non-crystalline InGaZnO4, O atom (neighbours Ga at 1.84 Å (which has 4 O), Zn at 1.87 Å (4 O), Zn at 1.94 Å (5 O); 2.57 Å from the defect) at interstitial H (charge 0; as H on metal; nearest metals Zn at 2.0 Å, Ga at 2.5 Å, Zn at 2.6 Å, Ga at 2.8 Å and Ga at 3.2 Å) by LAK on r²SCAN geometries (remark: a learned potential made the glass; the structure isn't a minimum in HSE06; this form is never the stable one in HSE06) → ¹⁷O isotropic hfcc -19.8 MHz, principal ¹⁷O HFCC (smallest in magnitude) -10.1 MHz, principal ¹⁷O HFCC (middle in magnitude) -10.3 MHz, principal value of A(¹⁷O) with the largest magnitude -39.0 MHz
amorphous In-Ga-Zn oxide (In:Ga:Zn = 1:3:6), O atom (neighbours Ga at 1.82 Å (which has 3 O), Zn at 1.97 Å (5 O), In at 2.04 Å (5 O); 3.41 Å from the defect) at an O vacancy holding one H (charge 0; as H on metal; the missing O was bonded to 1 In, 2 Ga and 1 Zn; nearest metals Ga at 1.7 Å, Ga at 1.9 Å, Zn at 1.9 Å, In at 2.6 Å and Ga at 3.2 Å) by LAK on r²SCAN geometries (remark: not checked against measurements; a learned potential made the glass; this form is never the stable one in HSE06) → ¹⁷O isotropic hfcc -29.4 MHz, principal ¹⁷O HFCC (smallest in magnitude) -18.0 MHz, principal ¹⁷O HFCC (middle in magnitude) -18.2 MHz, principal value of A(¹⁷O) with the largest magnitude -52.2 MHz
amorphous In-Ga-Zn oxide (In:Ga:Zn = 1:3:2), O atom (neighbours Ga at 1.83 Å (which has 4 O), Zn at 1.93 Å (4 O), Zn at 1.96 Å (4 O); 2.37 Å from the defect) at interstitial H (charge 0; as H on metal; nearest metals Zn at 1.8 Å, Ga at 1.9 Å, Ga at 2.8 Å, Ga at 2.8 Å and Zn at 3.1 Å) by LAK on r²SCAN geometries (remark: a learned potential made the glass; this form is never the stable one in HSE06) → ¹⁷O isotropic hfcc -40.0 MHz, principal ¹⁷O HFCC (smallest in magnitude) -4.0 MHz, principal ¹⁷O HFCC (middle in magnitude) -4.0 MHz, principal value of A(¹⁷O) with the largest magnitude -113 MHz